Task: estimate the GGA-PBE result for rutile HfO2 (space group P42/mnm).
Answer: structural energy difference relative to the P21/c form 27.51 meV/atom